First-principles data

DD-PBE0 on HSE06 geometries gives Ru on Si's site in 4H-SiC [P63mc] (4H polytype, charge -1, spin 1/2, on the hexagonal site of Si, about Cs symmetry, nucleus: Si with 4 C at 1.87 to 1.90 Å, 3.09 Å from the atom with the most spin, mean of 2 alike) (remark: the isotropic part lacks core polarization) an isotropic hyperfine interaction with the ²⁹Si nucleus of -10.2 MHz and an anisotropic part b of the silicon-29 hyperfine interaction (where A∥ = a + 2b) of -0.71 MHz.
r²SCAN on HSE06 geometries predicts that a nearest-neighbor Au_{Si}–Li_{i} pair in silicon (Si) (charge -1, spin 1/2, about C1 symmetry, nucleus: Si with 4 Si at 2.36 to 2.37 Å, 3.86 Å from the atom with the most spin) (remark: the isotropic part lacks core polarization) has an isotropic hyperfine interaction with the ²⁹Si nucleus of -28.0 MHz and an anisotropic part b of the silicon-29 hyperfine interaction (where A∥ = a + 2b) of -4.05 MHz.